DFT results

reaction AlCpCl2* → AlCl2* + (Cp)* on Al-terminated D023-ZrAl3(110) / RPBE//rev-vdW-DF2 / activation energy (Ea) relative to the adsorbed reactant state 0.31 eV / Ea,app (from the gas-phase reactant) -0.77 eV
surface reaction SiH2I2* → SiH2I* + I* on CoSi (100), Co/Si-terminated, carrying 1.9 Cp per nm² beforehand, slab area 1.56 × 10⁻¹⁴ cm² per cell / r²SCAN+rVV10//rev-vdW-DF2 (remark: the same calculation in rev-vdW-DF2 missed its lab check on clean surfaces' barriers; it may split as it lands; the barrier may be too high, as the path starts above the reactants' lowest state; the slab's lower magnetic state isn't used) / activation energy (Ea) relative to the adsorbed reactant state 0.69 eV
reaction cyclo[C(CH3)CH2CH2CHCH]* → MeCpH* + H* on Si-terminated ZrSi2(021) (axes c < a < b), MeCpH: 1-methylcyclopentadiene / optB88-vdW//rev-vdW-DF2 (remark: the same calculation in rev-vdW-DF2 missed its lab check) / activation energy (Ea) relative to the adsorbed reactant state 1.21 eV
the reaction SiH2Cl2* → SiHCl2* + H* on Si-terminated PtSi(011) (axes b < a < c) precovered with 3.8 CH3 per nm², 1.58 nm² cell / r²SCAN+rVV10//rev-vdW-DF2 (remark: the same calculation in rev-vdW-DF2 missed its lab check on clean surfaces' barriers) / activation energy (Ea) relative to the adsorbed reactant state 0.25 eV / Ea,rev (from separately adsorbed products) 1.81 eV / Ea,app (from the gas-phase reactant) -0.20 eV / ETS(covered) − ETS(clean), both relative to the gas phase -0.10 eV
surface reaction CHCHCHCHCCH_ads → CHCCHCHCCH_ads + H_ads on single-crystal W(110) / rev-vdW-DF2 (remark: this method missed its lab check) / activation energy (Ea) relative to the adsorbed reactant state 0.47 eV
reaction MoH2Cp2* → MoHCp2* + H* on Mo(110) precovered with 1.7 (Cp) per nm², slab area 1.75 × 10⁻¹⁴ cm² per cell / RPBE//rev-vdW-DF2 (remark: an adsorbate's ring lies on the surface, and has nearly left its metal) / activation energy (Ea) relative to the adsorbed reactant state 0.29 eV
surface step BH2OC(CH3)(CHC(CH3)(O))* → BHOC(CH3)(CHC(CH3)(O))* + H* on the Ru(10-11) surface / r²SCAN+rVV10//rev-vdW-DF2 (remark: the same calculation in rev-vdW-DF2 missed its lab check; a lower, chelated state may have been missed; further bonds break past the saddle; the top lies below the separated reactants or products) / activation energy (Ea) relative to the adsorbed reactant state -0.05 eV
dissociation of adsorbed CHC into adsorbed C2 and H on the Al/Ru-terminated RuAl(110) surface / r²SCAN+rVV10//rev-vdW-DF2 (remark: the same calculation in rev-vdW-DF2 missed its lab check; the slab's lower magnetic state isn't used) / activation energy (Ea) relative to the adsorbed reactant state 1.20 eV
the reaction MoOBr2* → MoBr2* + O* on Mo/Si-terminated tetragonal MoSi2(110) / optB88-vdW//rev-vdW-DF2 (remark: the same calculation in rev-vdW-DF2 missed its lab check) / activation energy (Ea) relative to the adsorbed reactant state 0.96 eV
(CH3)3CNH2* dissociation to CH3C(CH2)(CH3)NH2* and H* on Ir(111) with 1.9 preadsorbed methylcyclopentadienyl groups per nm², slab area 1.61 × 10⁻¹⁴ cm² per cell / r²SCAN+rVV10//rev-vdW-DF2 (remark: the same calculation in rev-vdW-DF2 missed its lab check on clean surfaces' barriers) / activation energy (Ea) relative to the adsorbed reactant state 0.81 eV
the reaction CCHCH2CCCHCHC* → CCH2CHC* + CCHCHC* on Rh(211) precovered with 5.6 O per nm², 1.07 nm² cell / rev-vdW-DF2 (remark: this method missed its lab check on clean surfaces' barriers; the surface itself rearranges; the layer rearranges into a higher form than its reference, and a lower one may exist; the barrier may be too high, as the path starts above the reactants' lowest state; the saddle has no imaginary mode on a rigid slab; the search may have missed a lower arrangement of the layer) / activation energy (Ea) relative to the adsorbed reactant state 1.53 eV
the reaction cyclo[C(CH3)(SiI2)CHCHCHCH]* → (MeCp)* + SiI2* on Si-terminated HfSi(210) (axes b < c < a) / optB88-vdW//rev-vdW-DF2 (remark: the same calculation in rev-vdW-DF2 missed its lab check) / activation energy (Ea) relative to the adsorbed reactant state 0.90 eV